DFT results

According to LDA on r2SCAN+rVV10 geometries, a wurtzite Al0.67Sc0.33N(0001) capacitor with short-circuited Mo(110) electrodes (8 cation planes thick, ordered alloy with zigzag chains of the rarer cation, bcc Mo strained to fit the film, single domain, with 1/3 O added for each outermost cation at its top interface) (remark: not checked against measurements; an interface reacted) has a difference between the polarities in the two interfaces' mean electron barrier (polarized up minus down) of -0.27 eV and an energy difference between the polarities (polarized up minus down) of -0.61 J/m².